First-principles data

We ran optB88-vdW//r2SCAN+rVV10 on the reaction O-H* + Al(iBu)3 → O-Al(iBu)2* + isobutane (Al(iBu)3 = triisobutylaluminium) on non-crystalline SiO2 with 4.1 surface OH groups per square nanometer (A = 1.45 nm² per cell) (remark: r2SCAN+rVV10 missed its lab check on barriers; one patch of a glass that a learned potential made; the reference surface relaxed to a lower form; the slab has a lower form) and found that its transition-state energy referenced to the reactants at infinite separation is -1.23 eV.